Calculated properties

r2SCAN run on CaLa₄Si₃O₁₃ in #173 (remark: signs depend on the cell's orientation) finished: linear electrooptic coefficient r33 (electronic only) = 0.30 pm/V, linear electrooptic coefficient r13 (electronic only) = -0.16 pm/V, linear electrooptic coefficient r41 (electronic only) = 0.00 pm/V, linear electrooptic coefficient r51 (electronic only) = -0.16 pm/V